{"compound": "NiAs-type MnO", "space_group": "P6_3/mmc", "method": "r²SCAN+U", "density [g/cm³]": 5.34, "experiment": "MnO (manganosite, Fm-3m): density 5.364 g/cm³ (printed as specific gravity)"}
{"compound": "Co3Nb5", "space_group": "P4/mmm", "method": "r²SCAN", "density [g/cm³]": 8.58, "energy above competing phases [meV/atom]": 41, "cohesive energy [eV/atom]": 5.85, "states at Fermi level [per eV per atom]": 0.60}
{"compound": "VScN2", "space_group": "R-3m", "method": "r²SCAN", "density [g/cm³]": 5.12, "energy above competing phases [meV/atom]": 51}
{"compound": "SnAlN", "space_group": "P3m1", "method": "r²SCAN+rVV10", "density [g/cm³]": 5.60, "energy above competing phases [meV/atom]": 164, "cohesive energy [eV/atom]": 4.96, "states at Fermi level [per eV per atom]": 0.20}
{"compound": "BiCsSe3", "space_group": "P1", "system": "NSP calculation", "method": "r²SCAN", "density [g/cm³]": 5.15, "cohesive energy [eV/atom]": 2.74}
{"compound": "Al5CaP3", "space_group": "P2_1/m", "method": "r²SCAN", "density [g/cm³]": 2.38, "cohesive energy [eV/atom]": 3.94, "states at Fermi level [per eV per atom]": 0.149}
{"compound": "Pr2Cd6O10", "space_group": "C2/m", "method": "r²SCAN", "density [g/cm³]": 7.25, "energy above competing phases [meV/atom]": 135}
{"compound": "ZrAlMnO5", "space_group": "Cc", "method": "r²SCAN+U", "density [g/cm³]": 5.12, "energy above competing phases [meV/atom]": 63, "states at Fermi level [per eV per atom]": 0.04}